Ba2AuAg3Ge4 (P-4m2), in the Ba2AuAg3Sn4 lattice
functional: AM05
density of states N(E) averaged over approximately EF ± 0.2 eV: 0.547 states/eV per atom

SrCuSb (P63/mmc), in the CaCuSb lattice
functional: vdW-DF-cx
density of states N(E) averaged over approximately EF ± 0.2 eV: 0.045 states/eV per atom